First-principles data

According to DFT-r2SCAN, a Zn atom (bonded to 4 O; 3.88 Å from the defect) at interstitial H (charge +1; as a hydroxyl; nearest metals Zn at 2.4 Å, In at 2.6 Å, In at 2.7 Å, Zn at 2.9 Å and Zn at 3.0 Å) in amorphous InGaZnO4 (cooled at 3 K/ps) (remark: such values missed their lab check; a learned potential made the glass) has a quadrupole coupling C_Q of ⁶⁷Zn of 34.7 MHz and a field-gradient asymmetry η of 0.49.